Calculated properties

Compound & Space group & System & experiment & Theory & Remark & Calculated VBM–CBM gap [eV] \\
\hline
La5Mg6Sr (100) surface & Immm & 8.3 Å thick film & - & HSE06 hybrid DFT & - & 0.00 \\
ZrPd4Al3 & R-3m & (10-10) surface, 6.3 Å film & - & HSE06 hybrid DFT & - & 0.00 \\
MgSrBaS2Br2 & Cmcm & - & - & r2SCAN meta-GGA & - & 3.02 \\
Al2InP2As (100) surface & I-4m2 & 8.0 Å thick film & - & r²SCAN+D4 & - & 1.54 \\
BaMgAu2Zn & I-4m2 & (100) surface, 6.5 Å film & - & HSE06 hybrid DFT & - & 0.00 \\
AsTe2 & P-3m1 & (10-11) surface, 15.0 Å film & - & HISS & - & 0.00 \\
NiCs2Br5 (100) surface & I4mm & 18.8 Å thick film & - & HSE06 hybrid DFT & - & 0.97 \\
AlGeTe3 & P-31m & two-dimensional crystal, 1L nanosheet & - & vdW-DF-cx & - & 1.31 \\
La2Mg2Sb2N & I4/mmm & - & - & DFT-LDA & - & 0.00 \\
Ru12W (001) surface & Im-3 & 3.6 Å thick film & - & HISS & - & 0.00 \\
SrBaSbI (11-20) surface & R3m & 9.8 Å thick film & - & DFT-LDA & - & 1.29 \\
ordered Mg0.5Hg0.5Se0.75S0.25 & Pm & - & - & RS-DDH & - & 1.45 \\
GaAl5P2As4 & C2 & - & - & HSE06 hybrid DFT & - & 0.00 \\
BeK2Rb2As2 (11-20) surface & R-3m & 14.2 Å thick film & - & rVV10 & doubtful: the gap is so narrow that the bands may be crossed or inverted & 0.13 \\
InLiSe2 (10-10) surface & R-3m & 6.7 Å thick film & bulk InLiSe2 (Pna21): band gap 2.86 eV & r2SCAN meta-GGA & - & 1.62 \\
TlThTe2Br (100) surface & P21/m & 9.1 Å thick film & - & DFT (PBEsol) & - & 1.25 \\
WPd5Cu4 & P4/mmm & - & - & DFT (PBEsol) & - & 0.00 \\
Cu2Ni & P-3m1 & - & - & HSE06 hybrid DFT & - & 0.00 \\
Sn3InAl2Ir4 & Pm & - & - & DFT (PBEsol) & - & 0.00 \\
AuZr (101) surface & P4/mmm & 9.8 Å thick film & - & DFT-LDA & - & 0.00 \\
Ga4Sc2La & Immm & - & - & SG4 & - & 0.00 \\
Pd8Te & - & thin (110)-oriented layer, with a thickness of about 12 Å & - & r2SCAN meta-GGA & - & 0.00 \\
Bi2InS4Cl & C2/m & (010) surface, 7.8 Å film & - & DFT (PBEsol) & - & 1.98 \\
Sc2AsTe (11-20) surface & P63/mmc & 5.9 Å thick film & - & HSE12 & - & 0.00 \\